Within r2SCAN+rVV10, initially bare 4H-SiC(11-20) after adsorption of 14.9 Cl per nm² (1.07 nm² surface cell) (remark: a rebuilt layer, which a real surface needn't reach; from a provisional projection) is found to have a mean ICOHP in the starting surface of the silicon–carbon back bonds that remain intact, surface Si subsequently bonded to 1 added Cl of -7.50 eV and a mean ICOHP of the intact Si–C back bonds after modification, for surface Si bonded to 1 added Cl of -7.48 eV.